Formula; Space group; System; Functional; Volume [Å³/atom]
ordered In0.25Ga0.25Al0.5Sb; P-4m2; uniaxial strain ε = +1% along [110]; PBE; 31.7